First-principles data

Within hybrid DFT (HSE06), ordered Sc₂Te₀.₅Se₂.₅ (C2, monoclinic) is found to have a cell volume per atom of 25 Å³ per atom.